Simulation summary

crystal & case & theory & formation energy [eV] \\
\hline
spinel Y$_2$MgSe$_4$ & neutral yttrium vacancy, Y-rich growth conditions & r2SCAN+rVV10 & 9.02 \\